## Zr2Pd2Ag (I4/mmm, tetragonal)
DFT-r2SCAN results
mass density: 9.03 g/cm3
formation energy with respect to competing phases: 48 meV per atom
atomization energy per atom: 4.99 eV per atom
DOS at the Fermi level: 0.56 per eV per atom

## B2CS (I-42d, tetragonal)
DFT-r2SCAN results
mass density: 3.09 g/cm3
formation energy with respect to competing phases: 78 meV per atom
atomization energy per atom: 5.94 eV per atom

## Hf3ZnC2 (P63/mmc, hexagonal)
DFT-r2SCAN results
mass density: 11.47 g/cm3
formation energy with respect to competing phases: 52 meV per atom
atomization energy per atom: 6.76 eV per atom
DOS at the Fermi level: 0.27 per eV per atom

## U2Ir3Ga (P63/mmc, hexagonal)
DFT-r2SCAN results
mass density: 17.70 g/cm3
formation energy with respect to competing phases: -36 meV per atom
atomization energy per atom: 6.61 eV per atom
DOS at the Fermi level: 0.84 per eV per atom

## InWO4 (Cmmm, orthorhombic)
r2SCAN+U results
mass density: 8.29 g/cm3
formation energy with respect to competing phases: -34 meV per atom

## α-MnB2O4
r2SCAN+U results
mass density: 4.00 g/cm3
formation energy with respect to competing phases: 20 meV per atom

## WFe3Al2 (Cmmm)
DFT-r2SCAN results
mass density: 9.26 g/cm3
formation energy with respect to competing phases: 108 meV per atom
atomization energy per atom: 4.95 eV per atom
DOS at the Fermi level: 0.09 per eV per atom

## Fe4Ni (Fmmm)
DFT-r2SCAN results
mass density: 8.13 g/cm3
formation energy with respect to competing phases: 36 meV per atom
atomization energy per atom: 4.68 eV per atom
DOS at the Fermi level: 0.77 per eV per atom

## Ca3CrZr4(AsO4)8 (I-42m, tetragonal)
B3LYP results
mass density: 4.58 g/cm3
formation energy with respect to competing phases: 74 meV per atom

## ScTi3N (Pm-3m, cubic), no spin
DFT-r2SCAN results
mass density: 4.41 g/cm3
atomization energy per atom: 5.28 eV per atom
DOS at the Fermi level: 1.172 per eV per atom

## Pd3PtSe4 (P42/m)
DFT-r2SCAN results
mass density: 8.57 g/cm3
formation energy with respect to competing phases: 1 meV per atom
atomization energy per atom: 3.90 eV per atom
DOS at the Fermi level: 0.04 per eV per atom

## RuSn2 (I4/mcm, tetragonal)
DFT-r2SCAN results
mass density: 9.58 g/cm3
formation energy with respect to competing phases: 68 meV per atom
atomization energy per atom: 4.37 eV per atom
DOS at the Fermi level: 0.57 per eV per atom